ScZrPd3 (C2/m) by r²SCAN → closest Sc–Pd contact distance 2.69 Å, closest Zr–Pd contact distance 2.70 Å
C10H10Ag3N3O12S2 (Pc) by r2SCAN+rVV10 → closest O–S contact distance 1.46 Å, closest Ag–O contact distance 2.34 Å
V4Ga5Al (P4/m) by r²SCAN → Ga–Ga nearest-neighbor distance 2.53 Å, closest V–Ga contact distance 2.55 Å, closest Ga–Al contact distance 2.59 Å
Y3Ni8Ag (R3m) by r²SCAN → Ni–Ni nearest-neighbor distance 2.45 Å, closest Y–Ni contact distance 2.79 Å, closest Ni–Ag contact distance 2.84 Å
MnZr2S4 (C2/m) by r²SCAN → closest Mn–S contact distance 2.50 Å, closest Zr–S contact distance 2.57 Å
C18H18O4 (P-1) by r2SCAN+rVV10 → closest C–H contact distance 1.08 Å, closest C–O contact distance 1.23 Å, C–C nearest-neighbor distance 1.37 Å
Hf4InAsN2 (P-6m2) by r²SCAN → closest Hf–N contact distance 2.26 Å, closest Hf–As contact distance 2.67 Å, closest Hf–In contact distance 3.08 Å
Hg2MnCl6 (C2/m) by r2SCAN+U+rVV10 → closest Mn–Cl contact distance 2.55 Å, closest Hg–Cl contact distance 2.64 Å
La6CuSe5 (C2/m) by r2SCAN+rVV10 → closest La–Cu contact distance 3.00 Å, closest La–Se contact distance 3.04 Å
ScHf4S8 (R-3m) by r²SCAN → closest Hf–S contact distance 2.53 Å, closest Sc–S contact distance 2.58 Å
NdCu9Al2 (I41/amd) by r²SCAN → closest Cu–Al contact distance 2.46 Å, closest Nd–Cu contact distance 3.17 Å
ordered Hf1.5Ti0.5Zn (P4/mmm) by r²SCAN → closest Hf–Zn contact distance 2.87 Å, closest Hf–Ti contact distance 2.94 Å
CaAg4Cl6 (Cm) by r2SCAN+rVV10 → closest Ag–Cl contact distance 2.55 Å, closest Ca–Cl contact distance 2.75 Å
BaPt4Ga4 (P42/nmc) by r²SCAN → closest Pt–Ga contact distance 2.53 Å, closest Ba–Pt contact distance 3.25 Å
Mg5Pt6Sb (Immm) by r²SCAN → closest Mg–Pt contact distance 2.72 Å, closest Pt–Sb contact distance 2.79 Å
C6O10N10F2 (P21/c) by r2SCAN+rVV10 → closest O–N contact distance 1.21 Å, N–N nearest-neighbor distance 1.26 Å, closest C–N contact distance 1.30 Å, closest C–F contact distance 1.32 Å